We ran r²SCAN on Ag5 Ba6 Ge1 in No. 71 and found that its minimum Ba–Ge interatomic distance is 3.43 Å and its minimum Ba–Ag interatomic distance is 3.49 Å.
When Ba2Eu3Cu2Mn2O12 in I4/mmm is calculated with r2SCAN+U, the minimum Mn–O interatomic distance is 1.82 Å, the minimum Cu–O interatomic distance is 1.94 Å, the minimum Eu–O interatomic distance is 2.31 Å and the minimum Ba–O interatomic distance is 2.76 Å.
When Ag1 Bi1 Ca1 in No. 189 is calculated with r2SCAN+rVV10, the minimum Ag–Bi interatomic distance is 2.94 Å and the minimum Ca–Bi interatomic distance is 3.22 Å.
We ran r²SCAN on As2 Ca1 Fe1 Mn1 in No. 119 and found that its minimum Fe–As interatomic distance is 2.47 Å, its minimum Mn–As interatomic distance is 2.47 Å and its minimum Ca–As interatomic distance is 3.23 Å.
When Ge3 La2 Pd3 in No. 59 is calculated with r²SCAN, the minimum Pd–Ge interatomic distance is 2.49 Å, the minimum La–Ge interatomic distance is 3.26 Å and the minimum La–Pd interatomic distance is 3.28 Å.
We ran r²SCAN on Co1 Fe1 Sb2 Ti2 in No. 115 and found that its minimum Ti–Co interatomic distance is 2.54 Å and its minimum Fe–Sb interatomic distance is 2.56 Å.
We ran r²SCAN on Sr4O(SeO3)Se2 in Pm and found that its minimum O–Se interatomic distance is 1.71 Å, its minimum Sr–O interatomic distance is 2.32 Å and its minimum Sr–Se interatomic distance is 3.23 Å.
When Ca1 Ge1 H1 Na1 O4 in No. 4 is calculated with r²SCAN, the minimum O–H interatomic distance is 1.03 Å, the minimum Ge–O interatomic distance is 1.74 Å, the minimum Na–O interatomic distance is 2.27 Å and the minimum Ca–O interatomic distance is 2.31 Å.